At the hybrid DFT (HSE06) level, tetragonal CaMg3La2 in P4/mmm, #123 shows a volume per atom of 32 Å³/atom. According to PBEsol+DMFT, tetragonal Ba2CoZnN in P4/mmm, #123 has a largest paramagnetic-state d-shell local moment at long times of 0.313 μB, a max. d-shell μ_inst of 1.507 μB and a mass enhancement m*/m of 1.310. At the OFR2 level, W2Co3Al in Cmmm (on the lattice of Ti2Co3Al) shows an electronic density of states near the Fermi level (within about 0.2 eV) of 0.459 states/eV per atom, a spin polarization near the Fermi level of 17.58 % and a highest spin moment of any atom of 1.460 μB. At the DFT (r2SCAN) level, BeZn3Te4 in P-43m (+1.5% biaxial strain in the (111) plane, other dimensions held) shows a mean NN distance of 2.564 Å, a shortest Zn–neighbor distance in the first coordination shell of 2.653 Å and a longest center-to-vertex distance in the Zn coordination polyhedron of 2.668 Å. According to hybrid DFT (HSE06), rhombohedral Sc2AsSe in R-3m, #166 has a theoretical bandgap of 0.0 eV. At the DFT (r2SCAN) level, monoclinic Sr4Sn4AsP3 in Cm, #8 shows an enthalpy of formation of -0.7 eV/atom. According to vdW-DF-C09, Mg2Al2S2Se3 in P-3m1 (-4.5% uniaxial strain along [1-100]) has a strain energy Es of 11.34 meV atom⁻¹ and a uniaxial stress (+ tensile, − compressive) of -3.515 GPa. At the PET-OMat-S (machine-learned potential) level, MgCu4Te2Se3 in P1 shows a bulk elastic modulus of 56 GPa.